## N vacancy near the interface of pseudomorphic Al0.25Ga0.75N on GaN(0001), 0.9 Å into the GaN from interface 2, the N face, (000-1), of GaN against Al0.25Ga0.75N, total charge +2, reaction: H in the N vacancy → the vacancy + H on a nearby anion
HISS + transition-state theory with a kT/h prefactor results
remark: one path at one site in one model; not checked against measurements
log₁₀ of the forward reaction rate (s⁻¹) including zero-point energy at 125 °C: -19.8
log₁₀ of the forward reaction rate (s⁻¹) including zero-point energy at 400 °C: -6.2
log10(k_rev/s⁻¹) with zero-point energy correction at 125 °C: 2.2
log10(k_rev/s⁻¹) with zero-point energy correction at 400 °C: 6.8

## Si3Ge (P-4m2) with Ga on 0.694% of the Si sites (2.5×10²⁰ cm⁻³), ordered alloy, periodic array of neutral dopants, site beside 2 Si and 2 Ge, at the undoped r2SCAN lattice, site symmetry mm2, no spin-orbit coupling
TASK on r2SCAN geometries results
remark: not checked against measurements; another form is close in energy, and other methods may prefer it
energy of the conduction valley at 0.33 of the way from Γ to Z relative to the band edge in the undoped host: 0.254 eV
shift on doping of the conduction valley located 0.33 of the way from Γ to Z relative to the conduction band minimum: -0.004 eV

## a single In adatom on bare MgO(100)
HSE06+D3(BJ)//r2SCAN+rVV10 results
remark: the same calculation in r2SCAN+rVV10 missed its lab check on metal adatoms
Eb of the adatom relative to the free atom (negative = bound): -0.923 eV

## O-doped cubic BN (F-43m) with 1.56% of the N sites substituted (1.3×10²¹ cm⁻³), periodic array of neutral dopants, at the undoped r2SCAN lattice, no spin-orbit coupling
LAK on r2SCAN geometries results
remark: not checked against measurements; the mass is rough, as the band is strongly mixed
v_doped/v_undoped (band velocity at the Fermi surface, supercell folding corrected): 0.97

## sapphire (Al2O3), zinc substitutional on aluminum paired with a silicon substitutional on aluminum (Zn_{Al}–Si_{Al}), in its lowest form at each charge
DD-r2SCAN results
remark: the pair may not be bound; not checked against measurements
relaxation volume at charge -2, Fermi level at the top of the valence band: 14.7 Å³
defect relaxation volume in charge state -2 at EF = E_CBM: -1.4 Å³
formation energy shift per percent of tensile biaxial (001) strain, q = -2, at EF = EV: -639 meV/%
rate of change of the formation energy with uniaxial-stress tensile strain along [100], q = -2, Fermi energy at the valence band edge, lowest value over orientations: -249 meV/%
max. dE_f/dε over orientations (uniaxial stress ∥ [100], tensile ε > 0, q = -2, EF = E_VBM): -209 meV/%

## gas-phase dissociative electron attachment e⁻ + TiCl3(dmae) → TiCl3 + dmae⁻, dmae: 2-dimethylaminoethoxo
r2SCAN-D4//ωB97X-D3(BJ) results
remark: not checked against measurements
0 K thermochemical limit for the reaction: 2.83 eV

## Pt_Hf in a-Hf41Si11N48, mean over sites
r²SCAN results
remark: not checked against measurements; a learned potential made the glass; some hops don't start from their lowest state; some hops end in hardly any well; sites were chosen for an easy hop of the host's atom
migration barrier into a neighboring Hf vacancy: 1.39 eV

## Al2O3/Si(001), O atom (bonded to 1 P at 1.65 Å and 1 Si at 1.67 Å with an angle of 158°; bonded to the added P; 0.1 Å into the Si from the interface) at a Si dangling bond (backed by two Si and one O) with P in place of the Si (charge 0; 0.5 Å into the Si from the interface) in a stack
HSE06 ΔSCF results
remark: atoms' shifts narrowly missed their lab check; one small model of the interface
defect-induced shift in the O 1s binding energy of the same atom: 0.12 eV

## amorphous In-Ga oxide (In:Ga = 1:2), Ga atom (bonded to 5 O at 1.90 to 2.03 Å), defect-free, quenched sample 5
r²SCAN results
remark: such values missed their lab check; a learned potential made the glass; the sign means little, as η is near 1
⁷¹Ga quadrupolar coupling constant C_Q: 16.0 MHz
asymmetry parameter of the nuclear quadrupole interaction: 0.99

## HfO2(001) (monoclinic, hydroxylated, bridging OH at 7.6 nm⁻²), C atom (in C3H8HfN; bonded to 3 H and C) of the adsorbed product of the step O-H* + (O)2Hf(NEtMe)2* → (O)3Hf(NEtMe)* + HNEtMe (earlier: Hf(NEtMe)4 binds at O-H and loses NEtMe as HNEtMe, then the grafted group loses NEtMe as HNEtMe to another O-H), coverage 0.95 per nm²
r2SCAN on r2SCAN+rVV10 geometries results
remark: the product may have lower forms
initial-state Bader charge of C (no core hole): -0.04 e
C Bader charge (core-hole state, incl. hole charge): -1.13 e
number of electrons gained by the adsorbate on core-hole formation from Bader analysis, which overestimates the charge transfer: 0.13

## bare Ni(111), ordered monolayer of the thiol C11H24OS (R-SH → RS* + ½ H2, R = 11-hydroxyundecyl), 4.81 molecules per nm², 1 per cell
BEEF-vdW on rev-vdW-DF2 geometries results
remark: not checked against measurements
reaction energy per molecule relative to the uncoated surface and gas-phase molecules (negative = favorable): -1.90 eV
work function of the surface without the monolayer: 5.28 eV

## ZrSi2 in Cmcm, off-center H_Si, the 4c Si site whose nearest neighbor is Si at 2.60 Å
r²SCAN results
remark: another form may be the real one
ΔV_rel, 216-site supercell: -0.7 Å³

## gaseous Si(OEt)3, name: triethoxosilicon
binary-encounter-Bethe (BEB) theory on G0W0 levels//ωB97X-D3(BJ) results
remark: not checked against measurements
total electron ionization cross section at 8 eV: 0.0233 Å²
total electron ionization cross section at 10 eV: 0.253 Å²
total electron ionization cross section at 12 eV: 0.767 Å²
total electron ionization cross section at 15 eV: 2.97 Å²
total electron ionization cross section at 20 eV: 8.40 Å²
total electron ionization cross section at 30 eV: 16.8 Å²

## quartz (SiO2) in P3221, cadmium substitutional on silicon (Cd_{Si}), charge +2, spin 2, about C2 symmetry, nucleus: O with 2 Si at 1.59 to 1.64 Å, 2.48 Å from the atom with the most spin, mean of 2 alike
HSE results
remark: a lower, rearranged state exists; the ground state is unsure
isotropic ¹⁷O hyperfine constant A_iso: -0.56 MHz
¹⁷O anisotropic HFCC A_aniso (A∥ = A_iso + 2A_aniso): -3.08 MHz
e²qQ/h for ¹⁷O: -4.95 MHz
nuclear quadrupole coupling asymmetry η: 0.42
spin-up minus spin-down electron count in the atom's Voronoi cell: 0.065 electrons
s-orbital spin population in the atom's PAW sphere: 0.001 electrons

## Si(100)-(2×1), with one NH2 and one H on each dimer, and every NH2 on the same side of the row, band of the Si-H stretch of SiH bonded to three Si (one mode per cell) at the reacting site after the step N-H* + Hf(NEtMe)4 → N-Hf(NEtMe)3* + HNEtMe, 1.2 nm² cell
GGA-PBEsol results
remark: not checked against measurements; the product may have lower forms; rough, from few k-points
total in-plane IR intensity per cell (both components added): 26 km/mol

## amorphous In-Zn mixed oxide with a molar In-to-Zn ratio of 5:1, In atom (bonded to 5 O; 3.23 Å from the defect) at two interstitial H from a split H2 (charge 0; as one H on metal and a hydroxyl; the metals nearest to either H are In at 1.8 Å, Zn at 2.3 Å, In at 2.6 Å, In at 2.8 Å and In at 3.2 Å)
HSE06 on r2SCAN geometries results
remark: such values missed their lab check, which had only other elements; a learned potential made the glass
indium-115 quadrupolar coupling C_Q: 224 MHz

## bare CoSi2(111) slab whose topmost trilayer is Si–Co–Si, C atom (bonded to 3 H and N; one of 6 alike) of intact adsorbed HfCp(NMe2)3, coverage 0.91 per nm²
r2SCAN on r2SCAN+rVV10 geometries results
remark: partly dissociated, with a bond stretched by over 18%
initial-state Bader charge of C (no core hole): 0.23 e
initial-state ΔBE(C 1s) range across like atoms (max − min): 0.34 eV

## hexagonal La2O3, zirconium substitutional on lanthanum paired with an aluminum substitutional on lanthanum (Zr_{La}–Al_{La}), charge 0, spin 1/2, about Cs symmetry, nucleus: La with 7 O at 2.37 to 2.78 Å, 6.43 Å from the atom with the most spin, mean of 2 alike
PBEsol on HSE06 geometries results
remark: hardly checked against measurements for such a metal; this charge is never the stable one; the isotropic part lacks core polarization
isotropic hyperfine constant a_iso of ¹³⁹La: 10.8 MHz
b(¹³⁹La) (A∥ = a_iso + 2b): -0.17 MHz

## [WO3(C2H4NO2)2]2− in water, distorted octahedral, singlet, ligand bound by 2 amine N and 1 carboxyl O; ligand, in any protonation state: glycinate
ωB97M-V/SMD//B3LYP-D4 with no outer waters results
IAO-derived charge on the tungsten atom: 1.94 e
mean intrinsic atomic orbital charge per glycinate ligand: -0.66 e
⟨q_IAO(O_oxo)⟩: -0.87 e
IAO charge on the most positive H: 0.337 e

## CuInP2S6-type monolayer of CuGaP2S6, in a form with no polar shift, on its own relaxed lattice
LDA results
remark: not checked against measurements
E − E_polar: 142.01 meV per 10-atom cell

## β-Si3N4, iridium substitutional on silicon (Ir_{Si}), charge 0, spin 1/2, about Cs symmetry, nucleus: N with 2 Si at 1.71 Å and 1 Ir at 1.86 Å, 1.86 Å from the atom with the most spin
r2SCAN on HSE06 geometries results
CQ(¹⁴N): 0.66 MHz
spin-up minus spin-down electron count in the atom's Voronoi cell: 0.077 electrons

## amorphous In-Zn mixed oxide with a molar In-to-Zn ratio of 1:3, O atom (bonded to 4 Zn at 1.88 to 1.98 Å), defect-free, quenched sample 6
HSE06 on r2SCAN geometries results
remark: such values missed their lab check; a learned potential made the glass
¹⁷O QCC (C_Q): 1.12 MHz

## one Pd atom filling a single Si vacancy in the top atomic layer of the Si-terminated (011) facet of IrSi, axes b < a < c
RPBE on rescaled rev-vdW-DF2 geometries results
remark: the same calculation in rev-vdW-DF2 missed its lab check on pure metals
Pd-for-Si substitution energy vs. solid palladium and silicon: 1.73 eV

## surface-fluorinated monoclinic HfO2(-111) (F coverage: 18.3 atoms/nm²), reaction Hf(CF3COO)* + 3 F* → Hf vacancy + HfF3(CF3COO)(g) at a top Hf atom (originally bonded to 6 F; already out on the surface, 6.3 Å from its lattice site), in a rebuilt form of the surface, 1.31 nm² cell
r2SCAN+rVV10 results
remark: not checked against measurements; the surface has many rebuilt forms, and lower ones may exist; the surface is metastable, as it has a lower form
E_des(etch product): 3.21 eV